First-principles data

- MoVS3Te (P-6m2, No. 187), S_Te× center, supercell size: 36 atoms: PBEsol+DMFT maximum dynamically screened moment of a d shell in the paramagnetic state 0.550 Bohr magnetons, maximum instantaneous local moment of a d shell 1.838 Bohr magnetons
- HgGaAlS3Se (P1), neutral H interstitial, 35-atom cell, from the pure elements: LDA (remark: doubtful: it includes the strain energy of another functional's geometry) defect formation energy 0.8 eV
- Al2Mo3W2 (R-3m, No. 166): PET-OMat-S (machine-learned potential) Voigt–Reuss–Hill shear modulus 79.63 GPa, aggregate Young's modulus Y (VRH) 211.0 GPa, elastic stiffness coefficient c11 341.7 GPa, elastic stiffness coefficient c12 157.0 GPa, elastic stiffness coefficient c13 114.5 GPa, elastic stiffness coefficient c33 350.9 GPa
- Au4In7Bi (P-43m, No. 215), Sn_Bi center, on 1 of 4 sublattice sites: GGA-PBEsol (remark: doubtful) DOS near E_F (about ±0.4 eV) 0.326 states/eV per atom
- Nb4InB2P (P-6m2, No. 187), (11-20) face, film 4.9 angstroms in thickness: SG4 (remark: doubtful: it includes the strain energy of another functional's geometry) surface energy 2.9 J/m²
- SrRuO3 (Imma, No. 74): optB88-vdW calculated bandgap 0.0 eV; vs observed: SrRuO3 (phase not stated): band gap = 0 eV (metallic, no gap)
- Co3Si (P63/mmc), V substituting for Co, 1 in 18: r²SCAN substitution energy E_sub -0.8 eV
- SrCu (R-3m), (11-20) surface, 6.4 Å film: GGA-PBEsol surface energy 0.7 J/m²